{"compound": "AlB3N4", "system": "sheet", "method": "PBEsol", "remark": "doubtful: the cell and its end members may not have kept one structure", "energy of mixing from BN and AlN as such sheets [meV/atom]": 261.2}
{"compound": "Al3 B1 N4", "system": "freestanding sheet", "method": "PET-OMat-S (machine-learned potential)", "remark": "doubtful: the cell and its end members may not have kept one structure", "energy of mixing from BN and AlN as such sheets [meV/atom]": 179.6}
{"compound": "AlBN2", "system": "sheet", "method": "r2SCAN", "remark": "doubtful: the cell and its end members may not have kept one structure", "energy of mixing from BN and AlN as such sheets [meV/atom]": 298.9}